With DD-PBE0 on HSE06 geometries, we obtain for a substitutional Os impurity at the Sn site in cassiterite (O2Sn) (charge +3, spin 1/2, about D2h symmetry, nucleus: Os with 6 O at 1.85 to 1.89 Å, part of the defect and with the most spin) (remark: transition-metal guests' couplings missed their lab check; the orbital term is left out, and may be large; the isotropic part lacks core polarization) an axial ¹⁸⁹Os hyperfine coupling b (A∥ = a + 2b) of -75.5 MHz.